When a regular As-As bond with added F near the interface of Al2O3 on As-terminated In0.5Ga0.5As(001) (depth 1.2 Å in the In0.5Ga0.5As, upper As-terminated (001) face against Al2O3, interface 1) is calculated with r²SCAN (remark: one site in one model; shallow levels aren't counted; the passivant doesn't stay bonded at the defect; includes a wider rearrangement of the stack), the charge state stable throughout the band gap of In0.5Ga0.5As is -1 e.